Calculated properties

PBEsol ΔSCF on r2SCAN+rVV10 geometries run on pristine Mo(110), surface Mo atom (bonded to 10 Mo, and to 2 C of the adsorbate; 0.2 Å above the adsorbate-free surface's top heavy atom; one of 2 alike) beside intact adsorbed tricarbonyl(1,3-cyclohexadiene)ruthenium, coverage 0.89 per nm² (remark: its lab check passed, but had no case like this) finished: Mo 3d5/2 XPS peak position on a Fermi-referenced binding-energy scale calibrated with one measured line = 227.88 eV, Mo 3d5/2 relative binding energy (substrate line set to zero) = -0.01 eV